{"formula": "La2Ir2Te", "sg": "P63/mmc", "xc": "r²SCAN+rVV10", "unscreened Drude plasma energy [eV]": 1.68, "ħω of the lowest plasmon [eV]": 13.05, "interband absorption edge [eV]": 0.56, "opaque-surface solar absorptance α_sol [%]": 53, "daylight transmission at 10 nm thickness [%]": 26, "width of the hyperbolic frequency range [eV]": 0.02}
{"formula": "Pb3(IO3)2Cl4", "sg": "C2/c", "xc": "DFT-r2SCAN", "B0 [GPa]": 28}
{"formula": "Ni5Rh2Pt5", "sg": "C2/m", "xc": "DFT-r2SCAN", "total magnetic moment per atom [μB per atom]": 0.7}
{"formula": "ScZr2Co3", "sg": "P4/mmm", "xc": "DFT-r2SCAN", "resistivity–mean free path product along the worst axis [×10⁻¹⁶ Ω m²]": 18.3, "spin polarization of the current [%]": 52}
{"formula": "Ti2FeNiBi2", "sg": "I-42d", "xc": "DFT-r2SCAN", "Bi quadrupolar coupling constant CQ (absolute value) [MHz]": 74.0, "Bi NQR frequency ν_NQR (highest line) [MHz]": 11.6}
{"formula": "Pd5InSe2", "sg": "I4/mmm", "xc": "r²SCAN+rVV10", "ratio of absorption cross-section to particle volume for a small sphere suspended in water at wavelengths of 400 to 700 nm [μm²/μm³]": 16, "ratio of absorption cross-section to particle volume for a small sphere suspended in water at wavelengths of 700 to 1350 nm [μm²/μm³]": 3.6}
{"formula": "Mn3Si4", "sg": "I4/mmm", "xc": "DFT-r2SCAN", "optical reflectivity R at 450 nm [%]": 45, "optical reflectivity R at 550 nm [%]": 48, "optical reflectivity R at 633 nm [%]": 47, "optical reflectivity R at 650 nm [%]": 46}
{"formula": "CsCeSiS4", "sg": "Pnma", "xc": "r²SCAN+rVV10", "density ρ [g cm⁻³]": 3.72, "experimental value": "CsCeSiS4 (orthorhombic): density = 3.656 g/cm³ (single crystal, X-ray density)"}
{"formula": "Ag2Ga3Al4", "sg": "C2/m", "xc": "DFT-r2SCAN", "silver 4d density of states at the Fermi energy per eV per silver atom": 0.067, "gallium 4s density of states at the Fermi energy per eV per gallium atom": 0.12, "gallium 4p density of states at the Fermi energy per eV per gallium atom": 0.27, "aluminum 3p density of states at the Fermi energy per eV per aluminum atom": 0.22}
{"formula": "TiSnSe", "sg": "P4/nmm", "xc": "DFT-r2SCAN", "atomic volume [A^3/atom]": 20}
{"formula": "ScHfPd2", "sg": "Fm-3m", "xc": "DFT-r2SCAN", "calculated E_gap with SO coupling [eV]": 0.00}
{"formula": "Sc3Ni4Ge4", "sg": "Immm", "xc": "DFT-r2SCAN", "elastic constant C44 [GPa]": 78.2, "elastic constant C55 [GPa]": 77.9, "elastic constant C66 [GPa]": 92.0}
{"formula": "CrZnAl2", "sg": "P4/mmm", "xc": "DFT-r2SCAN", "electric field gradient Vzz at Cr [×10²¹ V/m²]": -0.28, "EFG asymmetry parameter η at the Cr site": 0.00, "Cr quadrupolar coupling constant CQ (absolute value) [MHz]": 1.02, "Cr NQR frequency ν_NQR (highest line) [MHz]": 0.512, "electric field gradient Vzz at Zn [×10²¹ V/m²]": 2.08, "EFG asymmetry parameter η at the Zn site": 0.00}
{"formula": "MnGe13Si17P", "sg": "Pm", "xc": "DFT-r2SCAN", "formation enthalpy [eV per atom]": 0.0}
{"formula": "La2YSb3", "sg": "Immm", "xc": "r²SCAN+rVV10", "average QTAIM charge of La [e]": 1.59, "average QTAIM charge of Y [e]": 1.76, "average QTAIM charge of Sb [e]": -1.64}
{"formula": "Sc2MgAu", "sg": "P4/mmm", "xc": "DFT-r2SCAN", "width of the hyperbolic frequency range [eV]": 0.08, "mean imaginary part of the interband dielectric function from 800 to 2500 nm": 38}